| Formula | Space group | Case | Functional | Remark | Result |
|---|---|---|---|---|---|
| IrSi | Pnma | interstitial S, most stable site, S next to 1 Si and 3 Ir, host Si displaced off the lattice sites, S taken from H2S with release of H2 | RPBE on rescaled r2SCAN geometries | not checked against measurements | solution energy (without zero-point energy) 3.20 eV; solution energy (with zero-point energy from r2SCAN) 3.15 eV |
| amorphous phase of In-Ga-Zn-O with 1:1:4 cation stoichiometry | - | Zn atom (bonded to 4 O; 2.35 Å from the defect) at interstitial H (charge -1; as a hydroxyl; nearest metals Zn at 2.3 Å, Zn at 2.5 Å, Zn at 2.5 Å, Zn at 2.6 Å and Ga at 2.9 Å) | LAK on r2SCAN geometries | such values missed their lab check; a learned potential made the glass; it may ionize in a larger cell; metals trap two of the electrons, and in HSE06 such forms are almost never as stable as charge +1; includes a lasting rearrangement of the glass | quadrupole coupling C_Q of ⁶⁷Zn -26.4 MHz |
| amorphous SiO2 with an amorphous Al2O3 overlayer | - | Si atom (bonded to 1 H at 1.48 Å and 3 O at 1.58 to 1.66 Å; bonded to the added H; 0.2 Å into the amorphous Al2O3 from the interface) at an O vacancy with added 2 H (charge 0; 0.8 Å into the amorphous Al2O3 from the interface) in a stack | r2SCAN ΔSCF on HSE06 geometries | atoms' shifts narrowly missed their lab check; one small model of the interface; the frozen core made Si's shifts 12% too large in test molecules | core-level Si 2p binding-energy shift (relative to the same atom without the defect) 0.19 eV |
| Si2H6* → SiH3SiH2* + H* step on Si-terminated t-MoSi2(112) at a (CH3)3CN precoverage of 2.4 nm⁻² | - | slab cell with a surface area of 1.65 nm² | rev-vdW-DF2 | - | Si-H distance in the transition state (breaking bond) 1.72 Å; magnitude of the transition state's imaginary frequency (rigid slab) 229 cm-1; net Bader charge on the adsorbate in the transition state -0.36 e; zero-point correction to the forward barrier -0.08 eV |
| amorphous In-Ga mixed oxide with a molar In-to-Ga ratio of 1:2 | - | O atom (neighbours Ga at 1.82 Å (which has 4 O), In at 2.12 Å (6 O), In at 2.15 Å (6 O)), pristine structure from quench run 6, 1 eV line broadening, absolute energy scale set by the measured peak of ZnO | LAK with a full core hole on r2SCAN geometries | such values missed their lab check; a learned potential made the glass | onset of the O K-edge absorption (where the cross-section reaches 0.25 Mb) 531.77 eV; centroid of the O K-edge absorption (over 528 to 548 eV) 538.82 eV; peak energy of the O K-edge absorption (1st of 4 peaks) 533.6 eV; peak energy of the O K-edge absorption (2nd of 4 peaks) 537.7 eV; peak energy of the O K-edge absorption (3rd of 4 peaks) 541.2 eV; peak energy of the O K-edge absorption (4th of 4 peaks) 543.4 eV |
| monoclinic HfO2 | P21/c | Ca on Hf's site next to S on O's site, charge +4, at a 3-fold site of O, C1 symmetry, local vibrational mode: the 2nd highest of 3 | r2SCAN meta-GGA | the structure may be metastable in r2SCAN | share of the mode's kinetic energy (on an O 1.57 Å from the defect's S, the higher in share of 2 such) 0.41; share of the mode's kinetic energy (on the defect's S) 0.23; share of the mode's kinetic energy (on an O 1.57 Å from the defect's S, the lower in share of 2 such) 0.22 |
| aqueous conversion of [Pb(HSO4)(H2O)6]⁺ (pentagonal bipyramidal, singlet, ligand bound by 1 sulfuryl O, protonated at sulfuryl O) to [Pb(HSO4)(H2O)4]⁺ (square pyramidal, singlet, ligand bound by 1 sulfuryl O, protonated at sulfuryl O) | - | balanced by liquid water; ligand, in any protonation state: sulfate | ωB97M-V/SMD//B3LYP-D4 with 12 explicit outer waters and a learned potential's vibrations | not checked against measurements; unsure by about 10 kJ/mol | standard Gibbs energy change at 25 °C 5.0 kJ/mol |
| gas-phase protolysis Ni(CH2CHCH2)Cp + H2O2 → Ni(OOH)Cp + CH3CHCH2 | - | - | transition-state theory with Eckart tunneling on PBE0-D3(BJ)//ωB97X-D3(BJ) | the same calculation in ωB97M-V missed its lab check on rates; needs a change of spin, so may be far slower; another path, which needs no crossing of spins, may set the rate | log10 of the rate constant in cm³ molecule⁻¹ s⁻¹ (100 °C, triplet path, high-pressure limit) -19.8; log10 of the rate constant in cm³ molecule⁻¹ s⁻¹ (200 °C, triplet path, high-pressure limit) -18.4; log10 of the rate constant in cm³ molecule⁻¹ s⁻¹ (300 °C, triplet path, high-pressure limit) -17.4; log10 of the rate constant in cm³ molecule⁻¹ s⁻¹ (400 °C, triplet path, high-pressure limit) -16.7 |
| surface formed when 1.7 H atoms per nm² are added to clean Si(100) with p(2×2) dimer buckling | - | recoil ejection of H from the surface, 1.18 nm² slab at 0 K, outermost H launched along the outward normal, 1 bond to substrate Si | r2SCAN+rVV10 on r2SCAN geometries | the same calculation in r2SCAN missed its lab check on differences between elements' cohesive energies | frozen-atom removal energy (to take neutral H far away with every atom frozen) 3.50 eV |
| amorphous In-Ga-Zn oxide (In:Ga:Zn = 3:2:1) | - | In atom (neighbours O at 2.09, 2.12, 2.15, 2.24, 2.28 and 2.30 Å; nearest metal Ga at 3.01 Å), defect-free, quenched sample 4 | HSE06 ΔSCF on r2SCAN geometries | not checked against measurements; a learned potential made the glass | core-level In 3d binding-energy shift (relative to its element's mean in the defect-free film) -0.14 eV |
| cluster of 6 Ru atoms on α-cristobalite SiO2(101) terminated by 2.4 OSi(CH3)3 and 2.4 OH groups per square nanometer | - | most stable isomer not lying flat on the surface | r2SCAN+rVV10 | may include a change of the surface itself; an atom lies within the surface | shortest Ru-Ru distance within the cluster 2.23 Å; shortest distance to a surface H atom 2.02 Å; net Bader charge on the cluster 0.17 e; net Hirshfeld spin moment on the cluster 3.7 μB; adhesion energy against the free cluster frozen in this shape (positive if bound) 2.52 eV |
| amorphous Ga-Zn mixed oxide with a molar Ga-to-Zn ratio of 1:2 | - | Ga atom (bonded to 5 O at 1.88 to 2.02 Å), undefected host, quenched structure no. 6 | LAK on r2SCAN geometries | such values missed their lab check; a learned potential made the glass | quadrupole coupling C_Q of ⁷¹Ga 22.0 MHz |
| dissociation of adsorbed HCOOH into adsorbed HCO and adsorbed OH on Ru(0001) bearing 1.9 1,3-cyclohexadiene molecules per nm² | - | 1.59 nm² cell, chd: 1,3-cyclohexadiene | harmonic transition-state theory on rev-vdW-DF2 | this method missed its lab check on clean surfaces' barriers | log10 of the forward rate constant in s⁻¹ (200 °C) 10.0; log10 of the forward rate constant in s⁻¹ (300 °C) 10.4; log10 of the forward rate constant in s⁻¹ (400 °C) 10.7 |
| amorphous In-Ga oxide (In:Ga = 2:1) | - | In atom (bonded to 5 O; 2.90 Å from the defect) at interstitial H (charge +1; as a hydroxyl; nearest metals In at 2.5 Å, In at 2.7 Å, Ga at 2.7 Å, In at 2.7 Å and In at 2.9 Å) | LAK on r2SCAN geometries | such values missed their lab check, which had only other elements; a learned potential made the glass | quadrupole coupling C_Q of ¹¹⁵In -268 MHz |
| MnCl2(10-14) surface | - | reaction Mn* + 2 Cl* + C2H6(g) → Mn vacancy + MnCl(C2H5)(g) + HCl(g) at a top Mn atom (originally bonded to 5 Cl), 1.58 nm² slab cell | r2SCAN+rVV10 | this method missed its lab check on which materials etch | overall reaction energy per atom removed 5.02 eV |
| transition state for the gas-phase protolysis reaction Ta(CH3)3Cl2 + HCOOH → Ta(HCOO)(CH3)3Cl + HCl | - | on the S = 0 spin surface | ωB97X-D3(BJ) | - | Ta-Cl distance (breaking bond) 2.90 Å; Ta-Cl Mayer bond order (breaking bond) 0.36; H-O distance (breaking bond) 1.39 Å; H-O Mayer bond order (breaking bond) 0.25; Ta-O distance (forming bond) 2.06 Å; Ta-O Mayer bond order (forming bond) 0.69 |
| MgO | - | sodium dopant on a magnesium site complexed with a sodium dopant on a magnesium site, charge -1, spin 1/2, about C2v symmetry, nucleus: Mg with 6 O at 2.07 to 2.19 Å, 2.19 Å from the atom with the most spin, mean of 2 alike | r2SCAN on HSE06 geometries | HSE06, which gave the structure, may spread the hole too far; the isotropic part lacks core polarization | isotropic ²⁵Mg hyperfine coupling a 1.72 MHz; axial ²⁵Mg hyperfine coupling b (A∥ = a + 2b) -0.14 MHz |
| NiAl | Pm-3m | calcium dopant on a nickel site, chemical potentials bounded by the elemental phases or spontaneous vacancy formation, competing compounds not considered | RPBE on r2SCAN geometries | not checked against measurements; may not be converged with the cell's size | solution energy (Ni-rich, Ca from bulk Ca) 3.87 eV; solution energy (Al-rich, Ca from bulk Ca) 2.83 eV |
| HCOOH(ad) → CHOH(ad) + O(ad) on Cp/Ir(111) (Cp precoverage 1.9 × 10¹⁴ cm⁻²) | - | slab cell with a surface area of 1.61 nm² | optB88-vdW//rev-vdW-DF2 | the same calculation in rev-vdW-DF2 missed its lab check on clean surfaces' barriers; the layer has a lower arrangement that the search missed; any barrier to entering the layer is left out | energy of the transition state relative to the gas-phase reactant 0.15 eV |
| hydroxylated α-Al2O3(0001) surface with 15.3 bridging OH groups per nm² | - | band of the wag of CH2 bonded to C and Ru (mixed with the bend of OH bonded to two Al; 2 modes per cell) at the reacting site after the step Ru(dmbd)(CO)3 → Ru(dmbd)(CO)2* + CO (dmbd = 2,3-dimethylbutadiene), 1.4 nm² per periodic cell | r2SCAN+rVV10 | such values missed their lab check in r2SCAN+rVV10; the product may have lower forms | harmonic wavenumber of the band's lowest mode 939 cm-1; harmonic wavenumber of the band's highest mode 966 cm-1 |
| gaseous ZnCl(dmae) | - | name: chloro(2-dimethylaminoethoxo)zinc | G0W0@ωB97X-D3(BJ)//ωB97X-D3(BJ) | not checked against measurements | binding energy of occupied level 20 (counted from the highest, with levels of like energy grouped) 21.6 eV; binding energy of occupied level 21 (counted from the highest, with levels of like energy grouped) 23.7 eV; binding energy of occupied level 22 (counted from the highest, with levels of like energy grouped) 24.0 eV; binding energy of occupied level 23 (counted from the highest, with levels of like energy grouped) 24.2 eV; binding energy of occupied level 24 (counted from the highest, with levels of like energy grouped) 29.3 eV; binding energy of occupied level 25 (counted from the highest, with levels of like energy grouped) 30.0 eV |
| RhSi | Pnma | titanium dopant on a silicon site | r2SCAN meta-GGA | not checked against measurements | solution energy (against bulk Ti and bulk Si) 0.99 eV |
| dissociation of adsorbed Rh(CH2CHCH2)3 into adsorbed Rh(CH2CHCH2)2(CH2CHCH) and H on NH-precovered Rh(211) (7.9 NH per nm²) | - | slab cell with a surface area of 1.78 nm² | harmonic transition-state theory on rev-vdW-DF2 | this method missed its lab check on clean surfaces' barriers; the layer rearranges into a higher form than its reference, and a lower one may exist; the barrier may be too low, as DFT didn't follow the whole path; may be too fast, as any rise to the separated fragments isn't counted | log10 of the reaction probability per collision from the gas (300 °C, if the layer doesn't block it) -0.4 |
| LaCl3(10-10) surface | - | reaction La(NH2)* + 2 Cl* → La vacancy + LaCl2(NH2)(g) at a top La atom (originally bonded to 8 Cl), 1.96 nm² slab cell | rev-vdW-DF2//r2SCAN+rVV10 | not checked against measurements | desorption energy of the etch product 4.62 eV |